| compound | space group | case | method | remark | result |
|---|---|---|---|---|---|
| CoRuP2 | P21/m | - | r²SCAN | - | minimum first-shell distance around Co 2.225 Å; longest Co bond length in the first coordination shell 2.907 Å |
| Co2Pt3Ni2 | I4mm | +1.2% uniaxial strain along [110] | r²SCAN | doubtful: the cells may be in different spin or electronic states, so their differences needn't come from the stated change | minimum first-shell distance around Co 2.415 Å; strain averaged over the two transverse directions -0.607 % |
| ScCoTiSi2 | C2/m | - | r²SCAN | - | minimum first-shell distance around Co 2.220 Å; longest Co bond length in the first coordination shell 2.345 Å |
| Ca₂CoNi₃ | No. 12 | - | PBEsol | - | minimum first-shell distance around Co 2.472 Å; longest Co bond length in the first coordination shell 2.484 Å |